First-principles data

* a-InGaZnO4, O atom (bonded to 1 In, 1 Ga and 1 Zn; 3.12 Å from the defect) at an O vacancy (charge +2; the missing O was bonded to 3 In and 1 Ga; nearest metals In at 2.1 Å, Ga at 2.3 Å, In at 2.5 Å, In at 3.0 Å and Ga at 3.3 Å): r2SCAN (remark: not checked against measurements; a learned potential made the glass; includes a lasting rearrangement of the glass; without the cell's charged background, about 0.2 eV higher per unit of positive charge; with the core hole its sign may differ) initial-state O 1s core-level binding energy shift relative to the O average in the defect-free film -0.26 eV, O 1s binding energy shift in the initial-state approximation, relative to the same atom without the defect -0.08 eV
* B33 HfPt [Cmcm], r2SCAN structure, axes a < c < b: LAK + Boltzmann transport with a constant relaxation time (remark: the same calculation in r2SCAN missed its lab check on Hall coefficients for a constant mean free path; the lattice has imaginary phonons at 295 K in one or more functionals) ordinary R_H (B ∥ a, B → 0, 295 K) -6.44 ×10⁻¹⁰ m³/C, ordinary low-field Hall coefficient R_H for B ∥ b at 295 K (negative for electrons) -1.92 ×10⁻¹⁰ m³/C, low-field ordinary R_H (295 K, H ∥ c) -3.14 ×10⁻¹⁰ m³/C, low-field ordinary Hall constant at 295 K, averaged over field directions (positive if hole-like) -3.83 ×10⁻¹⁰ m³/C
* gaseous trimethoxo(pentamethylcyclopentadienyl)titanium (Ti(C5Me5)(OMe)3), C atom (bonded to 3 C and Ti; one of 5 alike), isolated molecule: HSE06 ΔSCF on r2SCAN+rVV10 geometries vacuum-referenced C 1s core-level binding energy calibrated against one experimental peak 289.73 eV, E_B(C 1s) − E_B(C 1s of C bonded to 4 H in gas-phase CH4) -1.11 eV
* Co + Ni system (two neutral atoms in free space), lowest electronic state found, classical scattering, repulsive part of the potential, Co projectile on a stationary Ni target, lab-frame energy: scalar-relativistic r2SCAN (remark: not checked against measurements) nuclear stopping cross section at 200 eV 315 eV Å², nuclear stopping cross section at 601 eV 591 eV Å², nuclear stopping cross section at 2004 eV 1060 eV Å², nuclear stopping cross section at 6012 eV 1700 eV Å²
* gas-phase ligand exchange between SiCl(CH3)3 and SiH3N(CH3)2 to give SiCl(CH3)2(N(CH3)2) and SiH3CH3: PBE0-D3(BJ)//ωB97X-D3(BJ) (remark: not checked against measurements) activation enthalpy ΔH‡ at 298 K for the singlet pathway from isolated reactants 166.8 kJ/mol
* electron-induced dipolar dissociation of gaseous NiPr2 into CH3CHNCH(CH3)2⁺ and CH3⁻, parent molecule: diisopropylaminyl radical: B2GP-PLYP-D3(BJ)//ωB97X-D3(BJ) (remark: not checked against measurements) thermodynamic energy threshold E_thr at 0 K 9.19 eV
* Ni + Sr system (two neutral atoms in free space), lowest state found, impact parameter b = 0, vs. E_cm: scalar-relativistic PBE0 (remark: not checked against measurements) r_min at 1 eV 1.780 Å, r_min at 3 eV 1.650 Å, r_min at 10 eV 1.458 Å, r_min at 30 eV 1.252 Å, r_min at 100 eV 1.008 Å, r_min at 300 eV 0.800 Å
* interstitial H in amorphous In-Ga-Zn oxide (In:Ga:Zn = 4:2:3), charge 0, with H bonded to In at 2.01 Å, In at 2.18 Å, and 1.86 Å from the nearest O: r2SCAN (remark: a learned potential made the glass) Bader atomic charge of H -0.12 e
* gas-phase formation of W(HCOO)F5 and HF from WF6 and HCOOH by protonolysis: PW6B95-D3(BJ)//ωB97X-D3(BJ) (remark: the same calculation in ωB97M-V missed its lab check on transition metals' reaction enthalpies) enthalpy of reaction at 298 K 46.4 kJ/mol
* Ni3Si [Pm-3m], V_Ni–H complex, H coordinated by 5 Ni, vacancy formation energy included, H referenced to gas-phase H2 and removed Ni to elemental Ni: r2SCAN+rVV10 on rescaled r2SCAN geometries (remark: not checked against measurements) heat of solution without zero-point correction 1.05 eV, dissolution energy with r2SCAN zero-point correction 1.09 eV
* pristine (100) surface of TiN, MoCl5 adsorbed on a full inhibitor layer of pivalic acid (bound by tBuCOOH → C5H9O2* + ½ H2; 3.9 per nm²), 10 Pa gas pressure, 1.78 nm² cell: transition-state theory on optB88-vdW//r2SCAN+rVV10 (remark: not checked against measurements; each molecule is taken to wait as the bound ion; the adsorbed precursor is ionized, so this holds only at about one per cell; the reference layer relaxed to a lower form; with estimated vibrations) log10(θ) at adsorption-desorption equilibrium for the intact molecule, 400 °C, reactions ignored -2.9
* Ce-substituted Pca2₁ ZrO2, 6.25% of cation sites, (111) growth plane, -2% biaxial strain, disorder represented by a single quasi-random Zr30Ce2O64 supercell: LDA (remark: not checked against measurements) average low-frequency dielectric constant at constant strain 25.3, κ along the surface normal of the film (static, fixed strain) 26.2, average high-frequency dielectric constant ε_∞ 5.66, ε_a at fixed strain (static, long axis) 21.3, κ along b (static, fixed strain) 26.4, static relative permittivity ε_r along the polar c-axis at constant strain 28.3
* gaseous GeMe3Et, name: ethyltrimethylgermane: PBE0-D3(BJ)//ωB97X-D3(BJ) (remark: not checked against measurements) vertical ionization energy 9.39 eV, adiabatic ionisation potential (AIP) 8.36 eV
* intermediate in the aqueous cleavage of the Si-H bond of Si(SiH3)3-H (a cluster model of silicon) by NH3, 3 further explicit waters, etchant at 1 mol/L, direct path with no adduct; at this point: with the bond broken and a new group on the center: ωB97M-V/SMD//B3LYP-D4 charge of the central Si in Knizia's intrinsic atomic orbital scheme 0.32 e, q_IAO(leaving H) -0.51 e, WBI(Si–N, new bond) 0.71
* MoCl5···Si(NH2)(OSiH3)3 reactant complex leading to Mo(NHSi(OSiH3)3)Cl4 and HCl in the gas phase, doublet; second reactant: a molecular model of an amino group on oxide; surface modeled: silicon oxynitride: ωB97M-V//ωB97X-D3(BJ) (remark: not checked against measurements) enthalpy at 298 K with respect to the infinitely separated reactants -101.6 kJ/mol
* In-Ga-O in the amorphous phase (In:Ga at. ratio 1:5), Ga atom (neighbours O at 1.89, 1.90, 1.96, 1.97 and 2.05 Å; nearest metal Ga at 2.89 Å), melt-quench model no. 1, without defects: LAK ΔSCF on r2SCAN geometries (remark: not checked against measurements; a learned potential made the glass) Ga 2p binding energy relative to the average for gallium in the defect-free film -0.04 eV
* Sn–O bond cleavage in Sn(OH)2F-OSn(OH)3 (a cluster model of SnO2) by HF together with H3O⁺ in aqueous solution, reactants plus 3 explicit H2O, preformed etchant complex conc. 1 M, incoming group attaches to the metal first: PBE0-D3(BJ)/SMD//B3LYP-D4 (remark: this method missed its lab check; the metal has fewer neighbors than in many solids, so may react far more easily than its film; the metal may hold too few waters; ωB97M-V's barriers on metals are below measured ones; forms with a further bridge, which can be much lower, were left out) overall free-energy barrier ΔG‡ (25 °C, largest climb from the reactants or any earlier minimum) 60.7 kJ/mol, log₁₀(k_TST/s⁻¹) per bond (25 °C, [preassociated etchant] = 1 M) 2.2
* gaseous [CaF2]2: PBE0-D3(BJ) shortest Ca-F bond length (center to ligand) 1.995 Å, longest Ca–F coordination distance at the Ca center 2.287 Å, intrinsic atomic orbital partial charge on the central calcium 1.87 e, Bader partial charge on the Ca centre 1.64 e, distance between the two central atoms 2.955 Å
* (101)-oriented α-cristobalite SiO2 with a single-silanol surface concentration of 4.9 × 10¹⁴ cm⁻², surface O atom (bonded to Si, and to Ga of the adsorbate; 0.3 Å below the adsorbate-free surface's top heavy atom) beside the adsorbed product of the step Ga-O-H* + Hf(NMe2)4 → Ga-O-Hf(NMe2)3* + HNMe2 (earlier: GaMe3 binds at O-H and loses Me as CH4, then H2O replaces the grafted group's Me with OH, releasing CH4 (twice)), areal coverage of 0.61 per square nanometer: PBEsol ΔSCF on r2SCAN+rVV10 geometries (remark: its lab check passed, but had no case like this; the product may have lower forms) O 1s XPS peak position on a binding-energy scale zeroed at the adsorbate-free surface's vacuum level and calibrated with one measured line 536.91 eV, O 1s relative binding energy (substrate line set to zero) -1.03 eV
* OH-terminated amorphous Al2O3 (7.2 OH nm⁻²), C atom (in C3H7Cl2Si; bonded to 2 H, C and Si) of reacted Si(nPr)Cl3 (split into C3H7Cl2Si (on O) and Cl (with no bond to the surface)), areal coverage of 0.90 per square nanometer: PBEsol ΔSCF on r2SCAN+rVV10 geometries (remark: not checked against measurements; one small patch, and a learned potential made the glass; the surface is metastable, as it has a lower form; other products may be lower) core-level C 1s binding-energy shift (relative to C bonded to 2 H, C and Si in gaseous Si(nPr)Cl3) -1.02 eV
* SiH3CH3* dissociation to CH3* + SiH3* on TaSi2(10-12)-Si: harmonic transition-state theory on RPBE//rev-vdW-DF2 (remark: only an estimate, as no saddle converged; a reactant or product has no intact minimum; further bonds break past the saddle) log10 of the reverse rate constant in s⁻¹ at 300 °C, per site at unit coverages 1.4
* pristine (111) face of Cu2O, ordered monolayer of the thiol C11H22S (R-SH → RS* + H*, R = undec-10-enyl, H* on a surface anion), molecular coverage 4.84 nm⁻², 3 per periodic cell: BEEF-vdW on rev-vdW-DF2 geometries (remark: not checked against measurements; a non-stoichiometric surface may be more stable; the molecules pull a cation off the surface, and may etch it) per-molecule reaction energy ΔE_r (from the uncoated surface and gaseous reactant, ΔE_r < 0 favorable) -2.02 eV
* gaseous SnCl3(NH2), name: amidotrichlorotin: binary-encounter-Bethe (BEB) theory on Hartree-Fock orbitals with an ωB97M-V threshold (remark: not checked against measurements) electron-impact TICS at 100 eV 13.9 Å², electron-impact TICS at 200 eV 10.8 Å², electron-impact TICS at 500 eV 6.23 Å², electron-impact TICS at 1000 eV 3.74 Å²
* Si2N2O [Cmc2_1], defect pair of a N vacancy and Al substituting for Si (VN–AlSi), charge -1, spin 1/2, about C1 symmetry, nucleus: O with 2 Si at 1.62 to 1.65 Å, 3.69 Å from the atom with the most spin: HSE06 ¹⁷O isotropic hyperfine coupling constant -35.7 MHz, axial component of the ¹⁷O hyperfine tensor, (A∥ − A_iso)/2 -2.92 MHz, ¹⁷O quadrupolar coupling constant C_Q -5.52 MHz, EFG asymmetry parameter η 0.15, atomic spin population (Voronoi partitioning) 0.021 electrons, local s-channel spin population (PAW-sphere projection) 0.004 electrons